Simulation summary

| Formula | Symmetry | Theory | First-stage gravimetric Ni uptake capacity [%] |
|---|---|---|---|
| Ir2HfSi | Pnma, #62 | r2SCAN | 5.5 |